formula; space group; functional; maximum principal long-wavelength index of refraction; oscillator energy in the single-oscillator model of refractive index dispersion [eV]
Ra3Y4O9; R32; r2SCAN with the gap of HSE06, with independent particles; 1.99; 9.1
lead zirconate titanate 50/50; R3, rhombohedral; r2SCAN with the gap of HSE06, with independent particles; 2.41; 7.1
Sr3Si2As4; C2/c, monoclinic; r2SCAN with the gap of HSE06, with independent particles; 3.02; 3.9
Nb2LiO5; P1, triclinic; r2SCAN with the gap of HSE06, with independent particles; 2.88; 2.6
Nb2Sr6O11; P1, triclinic; r2SCAN with the gap of HSE06, with independent particles; 1.94; 9.3
Ag2ZnSiTe4; I-4; r2SCAN with the gap of HSE06, with independent particles; 2.94; 3.9